Calculated properties

* orthorhombic Al1 Ca1 Ga2 In1 Ir1 in #51, Sr at the Ca position (Sr_Ca), 1 in every 4 substituted: HISS mean density of states in a window of roughly ±0.4 eV centred on E_F 0.216 states/eV per atom